Simulation summary

compound, symmetry, system, functional, remark, result
V3Mo3Ge2, R32, -, r²SCAN, -, phonon-limited basal-plane resistivity at 300 K 49.71 μΩ·cm; phonon-limited electrical resistivity ρ_c at 300 K 46.40 μΩ·cm; λ_e-ph 0.391; average distance an electron travels between collisions at 300 K 4.129 nm
CuInSb (copper indium antimonide), P4/nmm, on the lattice of AuInSb, r²SCAN, -, phonon-limited basal-plane resistivity at 300 K 18.82 μΩ·cm; phonon-limited electrical resistivity ρ_c at 300 K 26.92 μΩ·cm; λ_e-ph 0.821; average distance an electron travels between collisions at 300 K 5.752 nm
Mg2AuRh, P4/mmm, -, r²SCAN, -, phonon-limited basal-plane resistivity at 300 K 6.021 μΩ·cm; phonon-limited electrical resistivity ρ_c at 300 K 6.638 μΩ·cm; λ_e-ph 0.136; average distance an electron travels between collisions at 300 K 34.20 nm
intermetallic TiRh4Zn2Mg, P4/mmm, -, r²SCAN, -, phonon-limited basal-plane resistivity at 300 K 9.206 μΩ·cm; phonon-limited electrical resistivity ρ_c at 300 K 9.174 μΩ·cm; λ_e-ph 0.193; average distance an electron travels between collisions at 300 K 15.25 nm
La2Rh3Ge (lanthanum rhodium germanide), R-3m, on the lattice of Y2Rh3Ge, r²SCAN, -, phonon-limited basal-plane resistivity at 300 K 31.27 μΩ·cm; phonon-limited electrical resistivity ρ_c at 300 K 16.80 μΩ·cm; λ_e-ph 0.449; average distance an electron travels between collisions at 300 K 5.981 nm
intermetallic Rh3Al, P4/mbm, -, PBEsol, -, phonon-limited basal-plane resistivity at 300 K 19.64 μΩ·cm; phonon-limited electrical resistivity ρ_c at 300 K 15.33 μΩ·cm; λ_e-ph 0.334; average distance an electron travels between collisions at 300 K 5.764 nm
intermetallic NiAu2Zn3, P4/mmm, -, r²SCAN, -, phonon-limited basal-plane resistivity at 300 K 8.717 μΩ·cm; phonon-limited electrical resistivity ρ_c at 300 K 9.955 μΩ·cm; λ_e-ph 0.444; average distance an electron travels between collisions at 300 K 10.79 nm
intermetallic YAuZnAl2, I4mm, on the lattice of YCuZnAl2, r²SCAN, -, phonon-limited basal-plane resistivity at 300 K 10.93 μΩ·cm; phonon-limited electrical resistivity ρ_c at 300 K 13.83 μΩ·cm; λ_e-ph 0.315; average distance an electron travels between collisions at 300 K 11.47 nm
In3P2As, P-3m1, +0.5% uniaxial strain along [0001], PBEsol, -, phonon-limited basal-plane resistivity at 300 K 29.86 μΩ·cm; phonon-limited electrical resistivity ρ_c at 300 K 29.52 μΩ·cm; λ_e-ph 0.891; average distance an electron travels between collisions at 300 K 3.956 nm
intermetallic TaAu5, P4/mmm, -, PBEsol, doubtful, phonon-limited basal-plane resistivity at 300 K 9.739 μΩ·cm; phonon-limited electrical resistivity ρ_c at 300 K 16.55 μΩ·cm; λ_e-ph 0.365
intermetallic CaRh3Ga2, P6/mmm, -, r²SCAN, -, phonon-limited basal-plane resistivity at 300 K 66.48 μΩ·cm; phonon-limited electrical resistivity ρ_c at 300 K 7.875 μΩ·cm; λ_e-ph 0.815; average distance an electron travels between collisions at 300 K 7.369 nm
YPdZnSi2 (yttrium palladium zinc silicide), I-4m2, -, r²SCAN, -, phonon-limited basal-plane resistivity at 300 K 12.02 μΩ·cm; phonon-limited electrical resistivity ρ_c at 300 K 13.41 μΩ·cm; λ_e-ph 0.209; average distance an electron travels between collisions at 300 K 17.00 nm